Calculated properties

## BaMg$_2$As$_2$ (10$\bar{1}$1) (P$\bar{3}$m1)/SiC (100) (F$\bar{4}$3m), fit 2
r2SCAN+rVV10 with HSE06 band edges results
band offset VBM(BaMg$_2$As$_2$) − VBM(SiC): -0.266 eV
band offset CBM(BaMg$_2$As$_2$) − CBM(SiC): -0.917 eV

## AuCu gate on ZrO$_2$
DFT-r2SCAN results
remark: a learned potential made the glass; this method failed a lab check: effective work function on HfO₂
effective work function (EWF): 4.44 eV

## vertical PtS$_2$/GeH heterostructure of monolayers
HSE06 with r2SCAN's spin-orbit shift results
theoretical band gap E$_g$ of GeH: 1.95 eV
theoretical band gap E$_g$ of PtS$_2$: 2.62 eV

## ZrSi$_2$ (010) (Cmcm) on an Al$_2$O$_3$ (100) (C2/m) substrate
r2SCAN+rVV10 results
remark: this method failed a lab check: work of separation
interface separation energy: 0.922 J/m²

## Fm-3m Al(100) on I4/mmm Rb2HgO2(001)
r2SCAN+rVV10 results
remark: this method failed a lab check: work of separation
interface separation energy: 0.268 J/m²

## TbN (100) (Fm$\bar{3}$m) on a SnO$_2$ (100) (P4$_2$/mnm) substrate
r2SCAN+rVV10 results
interface separation energy: 1.01 J/m²
shortest distance across the interface: 2.44 Å
interfacial dipole: -2.33 eV

## SnNiSc (Pnma, No. 62)
DFT-r2SCAN results
mass density: 6.84 g/cm3
decomposition energy (negative if stable): -2 meV per atom
cohesion energy: 4.63 eV/atom
Fermi-level density of states: 0.45 per eV per atom

## KErS$_2$ (10$\bar{1}$4) (R$\bar{3}$m) on a SiO$_2$ (100) (P4$_1$2$_1$2) substrate
r2SCAN+rVV10 results
shortest distance across the interface: 2.11 Å

## Au (111) (Fm$\bar{3}$m) on Al$_2$Ge$_2$O$_7$ (110) (C2/c), fit 4
r2SCAN+rVV10 with HSE06 band edges results
remark: this method failed a lab check: a barrier's change between two metals on one substrate
Schottky barrier height for electrons: 3.44 eV
Schottky barrier height for holes: 2.22 eV

## Cd$_{0.875}$Zn$_{0.125}$Te/MgTe heterojunction (substrate: Zn$_{0.25}$Cd$_{0.75}$Te(001))
HSE06 + spin-orbit coupling results
band offset CBM(MgTe) − CBM(Zn$_{0.125}$Cd$_{0.875}$Te): 0.969 eV
band offset VBM(Zn$_{0.125}$Cd$_{0.875}$Te) − VBM(MgTe): 0.746 eV
theoretical band gap E$_g$ of Cd0.875Zn0.125Te: 1.30 eV
theoretical band gap E$_g$ of MgTe: 3.02 eV

## MoO$_2$ (10$\bar{1}$) (P2$_1$/c) on Ga$_2$O$_3$ (01$\bar{1}$2) (R$\bar{3}$c)
r2SCAN+rVV10 with HSE06 band edges results
remark: this method failed a lab check: a barrier's change between two metals on one substrate
Schottky barrier height for electrons: 0.395 eV
Schottky barrier height for holes: 4.24 eV

## SiB$_3$ (110) (Imma) on a ZrO$_2$ (111) (Fm$\bar{3}$m) substrate
r2SCAN+rVV10 results
interface separation energy: 1.81 J/m²
shortest distance across the interface: 1.43 Å
interfacial dipole: 0.404 eV